{"formula": "the reaction Ir(hfac)(CO)2* → Ir(hfac)(CO)* + CO* on Ir(211) precovered with 1.1 hfac per nm²", "case": "1.82 nm² cell, hfac: hexafluoroacetylacetonate", "xc": "rev-vdW-DF2", "Ir–C distance in the transition state, breaking bond [angstrom]": 2.28, "ν_imag of the transition state (magnitude, slab frozen) [cm-1]": 125, "net Bader charge of the adsorbate at the transition state [e]": -0.80, "zero-point vibrational energy correction to the forward reaction barrier [eV]": -0.01}